Computed values

C₂₆H₂₀FeN₁₀O₄S₂ in P1̄, triclinic / r²SCAN+rVV10 / volume per atom 10.7 A^3/atom
CuCoMnO₄ in P4₁22, tetragonal / r²SCAN+U / volume per atom 9.7 A^3/atom